Calculated properties

orthorhombic K₂O₆S₃ (Pnma, orthorhombic) / r²SCAN / mean vibrational wavenumber of the K sublattice: 113 cm⁻¹ / mean vibrational wavenumber of the S sublattice: 502 cm⁻¹ / mean vibrational wavenumber of the O sublattice: 475 cm⁻¹
rhombohedral GaNSc₂ (R3̄m, rhombohedral) / r²SCAN / ρ (I ∥ a) at 300 K: 27 micro-ohm cm / ρ (I ∥ c) at 300 K: 45 micro-ohm cm